Simulation summary

Calculations on intermetallic TaRh2Zn [No. 139] with SCAN+rVV10 yield a formation energy of -0.67 eV/atom.